First-principles data

HSE06 run on monoclinic HfO2 (P21/c), C on O's site next to Mg on Hf's site, charge -1, spin 1/2, on the O site with 3 Hf at a mean 2.08 Å, about C1 symmetry, nucleus: Hf with 7 O at 2.03 to 2.23 Å, 3.08 Å from the atom with the most spin (remark: this charge is never the stable one; the isotropic part lacks core polarization) finished: hafnium-177 hyperfine interaction tensor eigenvalue closest to zero = 31.1 MHz, intermediate-magnitude principal value of the ¹⁷⁷Hf hyperfine tensor = 31.2 MHz, principal component of A(¹⁷⁷Hf) with the largest absolute value = 36.8 MHz
HSE06 run on HfZrO4 (Pc), N_O-Al_Hf complex, polar orthorhombic phase, Hf and Zr in alternate (001) planes, charge -1, spin 1/2, on the O site with 2 Hf and 1 Zr at a mean 2.11 Å, about C1 symmetry, nucleus: Hf with 6 O at 2.02 to 2.32 Å and 1 N at 2.23 Å, 2.23 Å from the atom with the most spin (remark: this charge is never the stable one; the isotropic part lacks core polarization) finished: hafnium-177 hyperfine interaction tensor eigenvalue closest to zero = -19.1 MHz, intermediate-magnitude principal value of the ¹⁷⁷Hf hyperfine tensor = -20.2 MHz, principal component of A(¹⁷⁷Hf) with the largest absolute value = -21.8 MHz
HSE06 run on HfSiO4 (I41/amd), B on Si's site next to Ti on Hf's site, charge 0, spin 1/2, about Cs symmetry, nucleus: Hf with 8 O at 2.09 to 2.31 Å, 2.31 Å from the atom with the most spin (remark: hardly checked against measurements for such a metal; a lower, rearranged state exists; the isotropic part lacks core polarization) finished: hafnium-177 hyperfine interaction tensor eigenvalue closest to zero = -13.4 MHz, intermediate-magnitude principal value of the ¹⁷⁷Hf hyperfine tensor = -13.8 MHz, principal component of A(¹⁷⁷Hf) with the largest absolute value = -15.3 MHz
HSE06 run on theta-Al2O3, Mg_Al-Hf_Al complex, charge -1, spin 1/2, on the Al site with 6 O at a mean 1.93 Å and the Al site with 6 O at a mean 1.93 Å, about C1 symmetry, nucleus: Hf with 6 O at 2.05 to 2.26 Å, part of the defect and with the most spin (remark: hardly checked against measurements for such a metal; the orbital term is left out, and may be large; the isotropic part lacks core polarization) finished: hafnium-177 hyperfine interaction tensor eigenvalue closest to zero = 190 MHz, intermediate-magnitude principal value of the ¹⁷⁷Hf hyperfine tensor = 215 MHz, principal component of A(¹⁷⁷Hf) with the largest absolute value = 230 MHz